Relaxed structures from a DFT study of these cases:
- an N vacancy with added 2 H near the interface of Al2O3 on GaN(0001)
- an N vacancy near the interface of Al2O3 on GaN(0001)

They can include metastable forms and reference structures, such as a clean host or a free molecule. Learned potentials proposed many of the starting structures, and made any amorphous part.

A periodic cell (Al52Ga75H6N74O79, net moment 1 μB), relaxed in r2SCAN:
286
Lattice="11.4785 0 0 -0.4415 11.47 0 -0.3313 -0.3754 23.6772" pbc="T T T"
N 7.85 5.496 0.031
N 0.785 10.091 0.028
N 8.732 2.455 0.107
N 2.523 4.014 0.065
N 10.943 4.786 0.118
N 6.949 8.553 0.145
N 6.527 0.176 0.223
N 0.326 1.693 0.177
N 4.736 6.266 0.156
N 1.672 7.066 0.244
N 3.893 9.366 0.178
N 10.031 7.834 0.299
N 9.141 10.889 0.288
Ga 5.149 1.488 0.67
Ga 2.146 2.203 0.69
Ga 7.349 3.739 0.676
Ga 2.536 10.633 0.734
Ga 10.464 3.01 0.766
Ga 4.303 4.474 0.75
Ga 1.214 5.246 0.793
Ga 9.563 6.002 0.801
Ga 6.542 6.75 0.77
Ga 3.47 7.575 0.812
Ga 0.331 8.362 0.83
Ga 5.656 9.831 0.82
Ga 10.956 11.344 0.789
Ga 8.286 0.734 0.851
Ga 8.667 9.084 0.887
N 5.172 1.457 2.656
N 2.097 2.215 2.656
N 10.484 2.98 2.711
N 7.378 3.74 2.671
N 4.294 4.502 2.704
N 1.211 5.269 2.73
N 9.589 6.02 2.743
N 6.512 6.795 2.725
N 3.425 7.571 2.743
N 2.531 10.636 2.691
N 10.937 11.389 2.725
N 8.27 0.702 2.774
N 0.337 8.342 2.758
N 8.7 9.1 2.801
N 5.635 9.864 2.753
Ga 3.416 0.952 3.333
Ga 0.339 1.711 3.349
Ga 5.622 3.23 3.337
Ga 6.49 0.194 3.366
Ga 8.708 2.496 3.368
Ga 2.536 3.987 3.352
Ga 10.921 4.758 3.376
Ga 7.818 5.51 3.367
Ga 4.746 6.283 3.361
Ga 1.659 7.052 3.377
Ga 10.036 7.809 3.373
Ga 6.937 8.575 3.409
Ga 3.855 9.367 3.361
Ga 0.784 10.129 3.381
Ga 9.163 10.892 3.388
N 6.496 0.195 5.314
N 3.405 0.96 5.289
N 0.33 1.714 5.302
N 8.714 2.486 5.321
N 5.618 3.249 5.298
N 2.527 3.998 5.305
N 10.908 4.76 5.321
N 7.816 5.534 5.318
N 4.734 6.305 5.311
N 1.643 7.053 5.312
N 10.028 7.813 5.311
N 6.944 8.594 5.349
N 3.851 9.369 5.306
N 0.773 10.133 5.313
N 9.166 10.889 5.33
Ga 8.275 0.692 5.948
Ga 5.165 1.469 5.94
Ga 4.288 4.526 5.946
Ga 3.403 7.584 5.948
Ga 0.315 8.34 5.926
Ga 11.372 -0.066 5.967
Ga 2.084 2.224 5.969
Ga 10.486 2.975 5.97
Ga 7.382 3.755 5.958
Ga 1.196 5.269 5.954
Ga 9.583 6.038 5.962
Ga 6.495 6.809 5.975
Ga 8.726 9.099 5.97
Ga 5.614 9.877 5.961
Ga 2.536 10.647 5.952
N 0.292 8.363 7.838
N -0.099 -0.066 7.913
N 8.287 0.68 7.894
N 5.156 1.483 7.885
N 2.073 2.233 7.935
N 10.487 2.956 7.93
N 7.383 3.762 7.91
N 4.277 4.556 7.902
N 1.166 5.253 7.899
N 9.568 6.035 7.913
N 6.489 6.834 7.928
N 3.38 7.603 7.886
N 8.744 9.1 7.919
N 5.619 9.893 7.907
N 2.537 10.66 7.892
Ga 6.503 0.227 8.512
Ga 8.706 2.464 8.53
Ga 5.599 3.267 8.508
Ga 2.522 4.022 8.55
Ga 6.969 8.633 8.533
Ga 0.781 10.112 8.532
Ga 3.401 0.962 8.563
Ga 0.327 1.681 8.617
Ga 10.862 4.752 8.558
Ga 7.803 5.555 8.575
Ga 4.698 6.363 8.551
Ga 1.595 7.075 8.565
Ga 10.065 7.804 8.575
Ga 3.841 9.377 8.553
Ga 9.185 10.885 8.565
N 6.518 0.313 10.444
N 5.582 3.302 10.446
N 3.38 1.008 10.522
N 8.698 2.466 10.465
N 7.759 5.574 10.548
N 4.657 6.441 10.501
N 10.187 7.745 10.534
N 7.033 8.691 10.48
N 3.915 9.485 10.49
N 0.85 10.026 10.467
N 9.231 10.88 10.519
N 0.331 1.62 10.627
N 2.511 4.089 10.551
N 10.788 4.698 10.553
Ga 0.841 7.995 10.835
Ga 1.078 5.437 10.855
Ga 5.687 10.002 11.006
Ga 5.152 1.531 11.112
Ga 10.437 2.894 11.119
Ga 7.362 3.744 11.057
Ga 4.335 4.632 11.055
Ga 6.458 6.93 11.108
Ga 8.878 9.083 11.099
Ga 8.295 0.679 11.157
Ga 2.076 2.271 11.188
Ga 2.534 10.672 11.163
Ga 9.528 6.046 11.251
Ga 3.349 7.797 11.317
Ga -0.474 11.196 11.259
H 8.346 0.631 12.693
O 5.457 10.243 12.841
O 7.268 3.303 12.872
H 2.052 4.718 12.887
O 4.825 4.72 12.929
O 1.109 4.93 12.932
O 6.64 7.427 12.904
O 4.898 1.688 12.966
O 4.174 7.651 13.014
O 9.133 8.947 12.96
O 1.826 2.457 13.083
O 10.322 2.905 13.071
O 9.043 6.094 13.143
O -0.206 10.655 13.086
O 2.566 10.902 13.064
H 1.082 8.163 13.202
Al 8.22 7.645 13.703
O 0.315 7.769 13.669
Al 5.452 8.7 13.738
Al 5.585 3.185 13.755
Al 0.376 3.434 13.848
Al 4.209 11.183 13.83
Al 8.662 2.84 13.881
Al 4.305 6.133 13.884
Al 10.571 9.256 14.129
Al 1.147 11.198 14.286
Al 0.909 6.23 14.385
O 2.661 6.055 14.524
Al 2.761 2.409 14.617
O 8.603 1.289 14.784
O -0.386 5.006 14.777
Al 9.324 5.657 14.914
O 6.926 8.599 14.929
O 4.351 9.556 14.925
O 4.129 3.462 15.003
O 5.512 0.528 15.123
O 0.351 0.869 15.085
O 9.591 7.564 15.121
O 2.999 0.759 15.24
O 8.9 3.963 15.182
O 6.624 2.958 15.261
O 0.726 9.767 15.294
O 9.429 10.23 15.284
Al 10.108 0.504 15.377
O 1.311 3.17 15.42
O 4.91 6.572 15.483
Al 7.011 1.182 15.682
O 7.546 5.929 15.739
Al 7.934 9.629 16.018
Al 6.469 7.28 16.207
Al 7.444 4.191 16.323
O 1.012 6.36 16.282
Al 2.862 6.496 16.259
Al 4.475 0.865 16.565
Al -0.03 4.973 16.574
Al 4.123 9.24 16.602
O 7.229 11.084 16.624
Al 0.595 1.938 16.664
Al 4.381 3.934 16.72
O 2.666 8.217 16.74
O 10.303 1.433 16.855
Al 1.061 9.107 16.868
O 9.906 5.795 16.977
Al 9.621 7.557 17.004
O 7.992 8.251 17.131
O 6.151 1.465 17.299
O 3.802 2.374 17.341
O 5.941 4.477 17.413
O 3.238 5.173 17.391
O 5.36 8.168 17.385
O 10.869 8.751 17.426
O 3.962 10.772 17.491
O 0.019 3.534 17.561
O 8.54 3.823 17.782
Al 7.135 0.37 18.149
O 1.479 1.302 18.061
Al 9.563 2.444 18.068
O 1.578 9.817 18.472
Al 9.091 5.339 18.712
O 8.502 1.179 18.802
O 9.684 7.189 19.013
Al 3.382 2.343 19.062
Al 5.058 7.696 19.072
Al 10.278 9.257 19.08
Al 1.533 -0.05 19.187
Al 5.902 4.649 19.231
Al 2.908 5.324 19.302
O 1.609 6.628 19.338
O 8.685 10.086 19.325
O 5.898 10.771 19.29
O -0.629 10.971 19.27
Al 0.32 3.449 19.423
O 2.146 3.655 19.358
O 4.634 6.018 19.383
Al 4.079 10.638 19.383
O 10.591 2.158 19.521
O 10.707 4.934 19.506
O 3.724 8.798 19.454
O 3.386 0.601 19.608
Al 9.88 0.463 19.687
O 4.848 3.267 19.708
O 7.553 5.201 19.712
Al 1.923 8.423 19.652
Al -0.222 6.654 19.851
O 6.497 8.066 19.944
Al 7.122 9.653 19.861
O 0.098 8.484 20.089
O 1.568 -0.301 21.12
O 0.537 3.612 21.323
O 3.021 5.165 21.265
O 3.954 10.614 21.33
O 9.33 0.608 21.414
O 6.733 2.068 21.35
O 3.395 2.291 21.523
O 5.8 4.786 21.517
O 2.02 8.612 21.471
Al 5.254 2.938 21.584
O 8.958 3.843 21.58
O 10.78 6.319 21.582
O 7.245 9.742 21.628
Al 3.145 0.455 21.674
Al 7.603 5.129 21.658
O 8.019 6.916 21.73
O 4.82 7.639 21.736
O 10.017 9.256 21.748
Al 0.46 9.579 21.766
Al 8.35 2.118 21.9
Al 2.238 3.66 21.857
Al 10.601 4.511 21.915
Al 6.623 8.059 21.893
Al 4.459 5.899 21.974
Al 3.646 8.991 22.004
Al 9.618 7.526 22.157
Al 8.756 10.466 22.154
H -0.03 1.3 22.833
H 6.232 -0.226 22.879
H 1.338 6.721 22.902
N 3.08 0.52 23.638
N 5.251 2.87 23.64

A periodic cell (Al52Ga75H6N74O79, net moment 1 μB), relaxed in r2SCAN:
286
Lattice="11.4785 0 0 -0.4415 11.47 0 -0.3313 -0.3754 23.6772" pbc="T T T"
N 7.872 5.499 0.023
N 0.802 10.098 0.029
N 8.748 2.457 0.093
N 2.53 4.005 0.083
N 10.962 4.789 0.116
N 4.763 6.265 0.146
N 6.977 8.558 0.136
N 6.549 0.177 0.221
N 0.345 1.691 0.181
N 1.696 7.064 0.234
N 3.92 9.372 0.182
N 10.06 7.835 0.267
N 9.165 10.891 0.271
Ga 5.171 1.488 0.673
Ga 2.165 2.194 0.704
Ga 7.365 3.739 0.666
Ga 4.323 4.47 0.74
Ga 2.555 10.63 0.741
Ga 8.31 0.734 0.841
Ga 10.481 3.009 0.759
Ga 1.232 5.247 0.795
Ga 9.585 6.01 0.792
Ga 6.566 6.754 0.759
Ga 3.496 7.575 0.799
Ga 0.354 8.362 0.816
Ga 5.685 9.832 0.818
Ga 10.973 11.342 0.794
Ga 8.699 9.084 0.873
N 5.193 1.446 2.659
N 2.118 2.203 2.667
N 10.506 2.972 2.709
N 7.403 3.73 2.665
N 4.316 4.49 2.698
N 1.234 5.264 2.73
N 9.618 6.019 2.737
N 6.54 6.79 2.715
N 3.449 7.566 2.734
N 0.362 8.334 2.748
N 2.548 10.627 2.7
N 10.959 11.378 2.733
N 8.295 0.695 2.766
N 8.733 9.092 2.794
N 5.662 9.86 2.751
Ga 3.439 0.941 3.339
Ga 5.647 3.219 3.33
Ga 2.557 3.978 3.349
Ga 4.772 6.272 3.341
Ga 6.516 0.19 3.362
Ga 0.359 1.7 3.354
Ga 8.732 2.486 3.367
Ga 10.946 4.75 3.372
Ga 7.847 5.5 3.351
Ga 1.682 7.047 3.371
Ga 10.069 7.804 3.38
Ga 6.966 8.57 3.395
Ga 3.88 9.362 3.355
Ga 0.803 10.112 3.391
Ga 9.184 10.886 3.39
N 6.521 0.186 5.31
N 3.428 0.944 5.298
N 0.352 1.692 5.31
N 8.74 2.467 5.324
N 5.645 3.225 5.292
N 2.547 3.981 5.302
N 10.942 4.744 5.318
N 7.85 5.513 5.302
N 4.767 6.283 5.29
N 1.673 7.039 5.307
N 10.071 7.804 5.327
N 6.971 8.587 5.336
N 3.877 9.366 5.301
N 0.789 10.101 5.331
N 9.184 10.881 5.337
Ga 5.19 1.448 5.95
Ga 4.314 4.501 5.923
Ga 6.532 6.793 5.938
Ga 3.439 7.57 5.915
Ga 5.642 9.874 5.95
Ga -0.084 -0.089 5.976
Ga 8.288 0.678 5.965
Ga 2.106 2.208 5.973
Ga 10.511 2.962 5.971
Ga 7.406 3.736 5.952
Ga 1.227 5.262 5.96
Ga 9.615 6.019 5.953
Ga 0.362 8.307 5.977
Ga 8.754 9.087 5.964
Ga 2.549 10.633 5.956
N 3.449 7.589 7.84
N -0.077 -0.107 7.927
N 8.283 0.662 7.924
N 5.175 1.454 7.902
N 2.092 2.21 7.941
N 10.511 2.941 7.931
N 7.403 3.735 7.906
N 4.303 4.515 7.874
N 1.205 5.25 7.905
N 9.605 6.009 7.899
N 6.54 6.811 7.884
N 0.37 8.29 7.92
N 8.77 9.083 7.912
N 5.646 9.896 7.899
N 2.537 10.643 7.901
Ga 8.732 2.447 8.534
Ga 5.619 3.238 8.511
Ga 2.543 4.007 8.548
Ga 7.842 5.53 8.544
Ga 4.758 6.316 8.465
Ga 6.979 8.613 8.498
Ga 3.87 9.375 8.499
Ga 6.501 0.21 8.584
Ga 3.418 0.94 8.577
Ga 0.34 1.654 8.61
Ga 10.91 4.742 8.565
Ga 1.712 7.024 8.643
Ga 10.089 7.776 8.562
Ga 0.795 10.065 8.581
Ga 9.196 10.871 8.564
N 4.715 6.377 10.402
N 6.985 8.656 10.436
N 3.876 9.429 10.446
N 3.373 0.967 10.544
N 8.713 2.435 10.475
N 5.592 3.272 10.453
N 2.528 4.067 10.519
N 10.812 4.699 10.542
N 7.776 5.538 10.51
N 10.099 7.734 10.504
N 0.821 9.98 10.526
N 9.212 10.867 10.52
N 6.453 0.271 10.565
N 0.322 1.596 10.61
Ga 3.274 7.626 10.857
Ga 7.379 3.721 11.021
Ga 4.327 4.608 11.046
Ga 1.105 5.383 11.015
Ga 6.463 6.872 11.046
Ga 8.796 9.066 11.015
Ga 2.07 2.265 11.149
Ga 10.46 2.895 11.121
Ga 5.636 9.908 11.062
Ga 8.277 0.655 11.178
Ga 5.081 1.565 11.213
Ga 9.523 6.018 11.234
Ga 0.567 8.027 11.224
Ga 2.525 10.622 11.164
Ga -0.493 11.192 11.271
H 8.361 0.602 12.714
O 4.869 4.86 12.85
O 6.537 7.323 12.835
O 7.333 3.337 12.86
O 1.12 5.009 12.887
O 3.779 7.41 12.944
O 8.993 8.908 12.874
O 5.324 9.869 12.886
O 4.612 2.15 13.035
O 1.816 2.42 12.998
O 10.405 2.974 13.072
O 9.037 6.105 13.12
O -0.232 10.619 13.125
O 2.589 10.848 13.072
H 3.042 7.908 13.331
Al 5.679 3.424 13.692
Al 8.093 7.602 13.664
Al 0.533 3.527 13.776
Al 8.763 2.879 13.851
Al 5.329 8.278 13.855
Al 4.172 10.756 13.932
Al 0.82 6.329 14.027
Al 10.344 9.242 13.991
Al 4.014 5.792 14.121
O 0.317 8.047 14.153
Al 1.633 -0.186 14.296
Al 3.009 2.488 14.339
H 0.945 8.722 14.627
O 8.627 1.334 14.758
O 5.518 0.402 14.944
O -0.35 5.228 14.86
Al 9.284 5.71 14.924
O 2.402 6.227 14.863
O 6.921 8.584 14.872
O 4.074 3.965 14.959
O 4.185 9.296 14.963
O 0.366 0.866 15.061
O 5.081 6.8 15.076
O 9.441 7.611 15.096
O 3.055 0.894 15.176
O 6.542 2.976 15.233
O 8.927 3.978 15.173
O 9.429 10.238 15.215
O 1.424 3.174 15.322
Al 10.126 0.51 15.36
O 1.183 9.939 15.442
Al 6.985 1.147 15.552
O 7.477 5.888 15.643
Al 7.935 9.597 15.949
Al 6.488 7.274 16.164
Al 7.435 4.181 16.304
Al 4.465 0.841 16.446
O 7.244 11.071 16.526
Al 0.673 1.974 16.568
Al -0.228 5.009 16.643
Al 2.338 6.465 16.626
Al 4.357 4.035 16.74
Al 4.021 9.117 16.677
O 10.366 1.354 16.86
O 9.67 5.816 16.944
Al 9.619 7.608 17.024
O 2.538 8.18 16.974
Al 1.06 9.267 17.013
O 0.699 6.36 17.076
O 7.95 8.26 17.118
O 6.124 1.398 17.161
O 3.844 2.418 17.209
O 5.935 4.543 17.404
O 5.302 8.032 17.355
O 10.821 8.914 17.384
O 3.942 10.744 17.415
O -0.069 3.483 17.479
O 3.252 5.238 17.481
O 8.509 3.781 17.764
Al 7.149 0.36 18.049
Al 9.609 2.439 17.997
O 1.552 1.384 18.063
O 1.618 9.913 18.587
O 8.5 1.18 18.725
Al 9.051 5.337 18.68
Al 3.295 2.331 18.897
O 9.724 7.249 18.963
Al 5.076 7.677 19.082
Al 10.284 9.29 19.098
Al 1.536 0.032 19.245
Al 5.895 4.643 19.239
O 5.898 10.787 19.218
O 2.12 3.666 19.321
O 8.689 10.116 19.322
Al 4.072 10.665 19.341
O -0.617 11.015 19.298
Al 0.304 3.465 19.384
O 10.709 4.955 19.401
Al 2.944 5.302 19.406
O 3.765 8.819 19.443
O 10.579 2.175 19.503
O 4.661 6.018 19.471
O 1.713 6.637 19.516
O 3.409 0.643 19.586
Al 9.859 0.486 19.657
O 4.784 3.279 19.654
O 7.552 5.209 19.7
Al 1.967 8.438 19.687
Al -0.168 6.657 19.769
Al 7.117 9.691 19.844
O 6.517 8.093 19.927
O 0.132 8.494 20.054
O 1.576 -0.232 21.154
O 6.734 2.09 21.319
O 0.542 3.632 21.301
O 3.059 5.11 21.31
O 3.976 10.642 21.313
O 9.319 0.624 21.39
O 5.822 4.764 21.504
O 10.786 6.309 21.518
O 2.043 8.681 21.488
O 3.415 2.291 21.575
Al 5.236 2.932 21.552
O 8.975 3.854 21.568
Al 7.62 5.132 21.65
O 7.249 9.766 21.615
Al 3.176 0.476 21.692
O 8.034 6.924 21.712
O 4.84 7.653 21.736
O 10.04 9.27 21.717
Al 0.481 9.62 21.766
Al 8.35 2.13 21.881
Al 2.237 3.633 21.881
Al 10.615 4.521 21.919
Al 6.646 8.075 21.878
Al 4.494 5.898 21.96
Al 3.68 9.022 22.008
Al 9.648 7.526 22.118
Al 8.771 10.479 22.132
H -0.003 1.291 22.837
H 6.252 -0.223 22.876
H 1.359 6.712 22.89
N 5.273 2.867 23.639
N 3.103 0.514 23.656

A periodic cell (Al52Ga75H6N74O79, net moment 1 μB), relaxed in r2SCAN:
286
Lattice="11.4785 0 0 -0.4415 11.47 0 -0.3313 -0.3754 23.6772" pbc="T T T"
N 7.855 5.487 0.033
N 0.794 10.08 0.044
N 8.734 2.445 0.112
N 2.526 3.999 0.062
N 10.948 4.776 0.118
N 6.533 0.159 0.23
N 0.331 1.676 0.184
N 4.746 6.255 0.168
N 1.678 7.053 0.249
N 6.957 8.547 0.151
N 3.898 9.353 0.182
N 10.036 7.827 0.303
N 9.148 10.885 0.291
Ga 5.153 1.472 0.666
Ga 2.153 2.188 0.687
Ga 7.35 3.728 0.673
Ga 4.309 4.456 0.742
Ga 2.542 10.615 0.748
Ga 10.471 2.998 0.763
Ga 1.221 5.231 0.79
Ga 9.57 5.995 0.8
Ga 6.552 6.741 0.774
Ga 3.475 7.562 0.816
Ga 0.337 8.348 0.836
Ga 5.659 9.815 0.827
Ga 10.963 11.327 0.802
Ga 8.29 0.722 0.855
Ga 8.676 9.078 0.891
N 5.178 1.425 2.658
N 2.105 2.183 2.657
N 10.493 2.954 2.711
N 7.39 3.716 2.669
N 4.305 4.475 2.703
N 1.22 5.246 2.733
N 9.602 6.004 2.747
N 6.524 6.774 2.733
N 2.534 10.602 2.711
N 10.947 11.357 2.742
N 8.276 0.676 2.78
N 3.43 7.545 2.751
N 0.346 8.315 2.768
N 8.714 9.076 2.811
N 5.637 9.836 2.764
Ga 3.423 0.918 3.334
Ga 0.346 1.683 3.349
Ga 5.636 3.198 3.324
Ga 2.546 3.956 3.34
Ga 6.496 0.165 3.369
Ga 8.718 2.47 3.366
Ga 10.929 4.733 3.371
Ga 7.835 5.484 3.36
Ga 4.755 6.257 3.357
Ga 1.665 7.027 3.387
Ga 10.052 7.789 3.393
Ga 6.949 8.554 3.411
Ga 3.859 9.335 3.378
Ga 0.788 10.093 3.408
Ga 9.17 10.868 3.399
N 6.502 0.149 5.321
N 3.413 0.907 5.293
N 0.335 1.672 5.305
N 8.725 2.448 5.321
N 5.642 3.199 5.284
N 2.542 3.949 5.291
N 10.918 4.726 5.318
N 7.843 5.496 5.311
N 4.752 6.267 5.314
N 1.652 7.015 5.33
N 10.056 7.791 5.344
N 3.85 9.32 5.331
N 9.171 10.857 5.344
N 6.959 8.568 5.354
N 0.771 10.079 5.352
Ga 5.173 1.425 5.935
Ga 4.311 4.47 5.91
Ga 1.212 5.22 5.938
Ga 6.528 6.773 5.948
Ga 8.276 0.659 5.954
Ga 2.093 2.174 5.957
Ga 10.495 2.941 5.966
Ga 7.4 3.719 5.953
Ga 9.604 6.01 5.968
Ga 3.409 7.529 5.965
Ga 0.342 8.287 6.006
Ga 8.739 9.07 5.988
Ga 5.613 9.835 5.969
Ga 2.533 10.601 5.975
Ga 10.934 11.366 5.984
N -0.104 -0.11 7.934
N 8.274 0.647 7.905
N 5.16 1.428 7.88
N 2.085 2.162 7.918
N 10.495 2.924 7.924
N 7.408 3.725 7.909
N 4.319 4.475 7.856
N 1.195 5.168 7.868
N 9.603 6.02 7.921
N 6.547 6.789 7.893
N 3.396 7.505 7.924
N 8.754 9.07 7.945
N 5.594 9.833 7.923
N 2.518 10.596 7.922
N 0.357 8.27 7.965
Ga 6.492 0.17 8.517
Ga 8.724 2.427 8.538
Ga 5.633 3.201 8.501
Ga 2.567 3.944 8.501
Ga 10.895 4.724 8.546
Ga 4.776 6.264 8.453
Ga 6.966 8.589 8.525
Ga 3.41 0.902 8.564
Ga 0.331 1.653 8.611
Ga 7.851 5.513 8.57
Ga 10.075 7.781 8.624
Ga 3.809 9.296 8.561
Ga 0.76 10.07 8.6
Ga 9.173 10.865 8.583
Ga 1.637 6.918 8.651
N 6.463 0.21 10.447
N 5.65 3.206 10.443
N 4.958 6.187 10.385
N 3.389 0.949 10.524
N 8.739 2.444 10.477
N 2.618 3.977 10.465
N 10.897 4.773 10.508
N 7.857 5.526 10.549
N 6.955 8.659 10.471
N 3.723 9.312 10.511
N 0.722 10.154 10.541
N 9.173 10.897 10.538
N 0.325 1.675 10.615
N 10.069 7.795 10.595
H 4.225 6.809 10.742
Ga 1.302 5.374 10.832
Ga 5.536 9.897 10.999
Ga 5.156 1.469 11.127
Ga 10.476 2.979 11.114
Ga 7.406 3.709 11.057
Ga 4.38 4.486 11.061
Ga 6.592 6.869 11.121
Ga 8.735 9.132 11.139
Ga 8.234 0.664 11.173
Ga 2.102 2.245 11.165
Ga 2.47 10.664 11.188
Ga -0.132 -0.129 11.302
Ga 9.588 6.028 11.29
Ga 2.618 7.799 11.297
Ga 0.285 8.404 11.399
H 8.237 0.62 12.709
O 1.017 5.11 12.696
O 5.346 10.241 12.816
O 7.329 3.316 12.88
O 4.863 4.745 12.897
O 6.567 7.434 12.904
O 4.871 1.737 12.975
O 1.884 2.533 13.007
O 8.978 8.988 12.983
O 10.414 3.028 13.063
O -0.302 10.694 13.103
O 2.513 10.85 13.078
O 9.038 6.112 13.161
O 4.103 7.641 13.239
O 0.042 7.86 13.289
Al 5.643 3.215 13.746
Al 0.532 3.661 13.722
Al 8.158 7.625 13.737
H 3.345 8.066 13.675
Al 5.486 8.756 13.767
Al 8.767 2.909 13.882
Al 0.834 6.403 13.877
Al 4.133 11.246 13.896
Al 4.166 5.952 14.008
Al 10.503 9.201 14.136
Al 1.105 11.069 14.304
Al 2.822 2.417 14.526
O 2.467 6.193 14.601
O 8.703 1.345 14.771
O -0.225 5.243 14.819
O 4.131 3.591 14.948
O 4.336 9.588 14.936
Al 9.4 5.729 14.951
O 6.887 8.597 14.95
O 5.634 0.53 15.091
O 3.176 0.759 15.142
O 9.542 7.639 15.139
O 0.482 0.762 15.211
O 8.973 4.033 15.178
O 0.693 9.567 15.233
O 6.663 2.994 15.252
O 1.363 3.162 15.307
O 9.422 10.263 15.284
Al 10.197 0.52 15.396
O 4.861 6.427 15.547
Al 7.108 1.213 15.659
O 7.534 5.966 15.687
Al 7.946 9.628 16.02
Al 6.415 7.249 16.22
Al 7.47 4.24 16.298
Al 2.724 6.564 16.343
Al 4.588 0.921 16.535
Al 0.67 2.057 16.637
Al 0.032 5.212 16.623
Al 4.147 9.306 16.632
O 7.276 11.104 16.621
Al 4.378 4.048 16.683
O 0.92 6.741 16.677
O 2.748 8.279 16.734
O 10.372 1.574 16.807
Al 0.985 8.805 16.819
O 9.859 5.836 16.939
Al 9.556 7.59 17.077
O 7.929 8.267 17.158
O 6.228 1.509 17.277
O 3.86 2.432 17.256
O 5.953 4.526 17.404
O 3.162 5.197 17.399
O 5.349 8.175 17.381
O 10.748 8.843 17.423
O 0.188 3.697 17.51
O 4.03 10.844 17.501
O 8.542 3.853 17.765
Al 9.54 2.466 18.041
Al 7.162 0.378 18.137
O 1.578 1.409 18.075
O 1.531 9.766 18.417
Al 9.082 5.349 18.723
O 8.534 1.187 18.781
Al 3.313 2.327 18.942
O 9.658 7.157 19.007
Al 1.59 -0.052 19.119
Al 5.055 7.709 19.073
Al 10.335 9.378 19.065
Al 5.888 4.637 19.225
O -0.591 11.077 19.229
Al 2.908 5.339 19.34
O 5.943 10.787 19.296
Al 0.345 3.507 19.38
O 2.168 3.672 19.396
O 4.632 6.027 19.376
O 1.623 6.646 19.416
O 8.732 10.126 19.373
Al 4.124 10.667 19.402
O 10.605 2.227 19.46
O 10.707 4.953 19.496
O 3.734 8.835 19.459
O 3.4 0.599 19.591
Al 1.922 8.45 19.65
Al 9.914 0.53 19.697
O 4.82 3.254 19.679
O 7.543 5.188 19.719
Al -0.233 6.678 19.85
O 6.498 8.082 19.943
Al 7.161 9.654 19.858
O 0.077 8.511 20.081
O 1.583 -0.31 21.107
O 6.737 2.07 21.339
O 0.538 3.622 21.313
O 3.034 5.164 21.29
O 3.975 10.627 21.341
O 9.358 0.639 21.419
Al 5.239 2.922 21.55
O 5.795 4.773 21.514
O 2.021 8.626 21.472
O 3.408 2.275 21.559
O 8.961 3.845 21.583
O 10.778 6.327 21.582
O 7.265 9.745 21.631
Al 3.146 0.453 21.677
Al 7.6 5.126 21.652
O 8.019 6.917 21.732
O 4.825 7.638 21.739
Al 2.243 3.647 21.839
O 10.035 9.269 21.775
Al 0.47 9.587 21.778
Al 8.347 2.128 21.907
Al 10.606 4.514 21.91
Al 6.628 8.065 21.893
Al 4.469 5.895 21.988
Al 3.651 8.995 22.003
Al 9.619 7.534 22.159
Al 8.773 10.481 22.151
H -0.027 1.278 22.841
H 6.238 -0.248 22.886
H 1.344 6.708 22.907
N 3.083 0.498 23.649
N 5.26 2.854 23.642
